Computed values

When InMoF6 (space group Imma) is calculated with r2SCAN meta-GGA, the bulk modulus is 42 GPa, the shear modulus is 22 GPa and the Young's modulus is 56 GPa.